First-principles data

According to r²SCAN, the (110) surface of Mg2Sc2MnS6 in C2/m (10.4-Å-thick slab) has an E_vac − E_CBM of 3.8 eV.
According to HSE, a substitutional Fe impurity at the Au site in Ni4AuS8 in F-43m (substitution level 1/4) has a substitution energy of -0.1 eV.
According to GGA-PBEsol, a neutral vacancy on the O sublattice (site 3 of 4) in LiYbW2O8 in P2/c (48 atoms/cell) has a maximum host-atom displacement of 0.520 Å.
According to MS0, Ir4CuGa3 in I4/mmm has a DOS near EF (about ±0.4 eV) of 0.385 states/eV per atom.